crystal & case & method & remark & harmonic normal-mode frequency [1/cm] \\
\hline
(101) surface of α-cristobalite SiO$_2$ with 4.9 Q³ silanols/nm² & band of the antisymmetric Mo-Cl stretch of Cl bonded to Mo (one mode per cell) at the reacting site before the step O-MoCl4* + SiH4 → O-MoHCl3* + SiH3Cl (earlier: MoCl5 binds at O-H and loses Cl as HCl), cell area 1.6 nm² & rev-vdW-DF2 & such values missed their lab check in r2SCAN+rVV10 & 421 \\